We ran r2SCAN+D4 on neutral selenium on the tellurium site in tetragonal Hg2Zn2Se3Te (P-4m2, no. 115) (cell size N_atoms = 32) and found that its computed energy gap between occupied and unoccupied states is 0.089 eV.
We ran r²SCAN on the (1 0 0) face of tetragonal SrBe2P2 (I4/mmm, no. 139) (9.1-Å-thick slab) and found that its conduction band minimum below the vacuum level is 3.71 eV.